Q: What does DFT (PBEsol) give for the (110) surface plane of α-moly disilicide [I4/mmm] (film 9.0 angstroms in thickness)?
A: The DOS at E_F is 0.365 states/eV per atom.

Task: estimate the DFT (PBE) result for a Ge-for-In substitution (Ge_In) (site 2 of 2) in Al2 Ga1 In2 N5 [R3m] (site fraction 1/6) (remark: doubtful: it includes the strain energy of another functional's geometry).
Answer: substitution energy 0.0 eV

Task: estimate the DFT (PBEsol) result for Co1 Cu1 Si4 [R-3m].
Answer: E_f -0.2 eV per atom

Q: What does PBE+D3(BJ) give for the (11-20) surface plane of As3 Ga1 In2 [P3m1] (film 6.3 angstroms in thickness)?
A: The ionization energy is 4.8 eV.

Q: What does DFT (PBEsol) give for the (11-20) surface plane of Si5 Sn1 [P3m1] (H-passivated thin film, t = 6.0 Å)?
A: The electron affinity χ is 3.4 eV.

Q: What does DFT-LDA give for the (001) surface plane of magnesium metagermanate [C2/m] (film 12.5 angstroms in thickness)?
A: The electron affinity χ is 4.3 eV.

Q: What does PBE+D3(BJ) give for a neutral Se vacancy (site 3 of 3) in Ga4TeSe3 [P3m1] (32-atom cell)?
A: The calculated largest energy gap near the Fermi level is 0.226 eV and the calculated energy of the lowest unoccupied state relative to the highest occupied state is 0.226 eV.

Q: What does DFT (PBEsol) give for TaMn2Al [Fm-3m]?
A: The E_f is -0.3 eV per atom.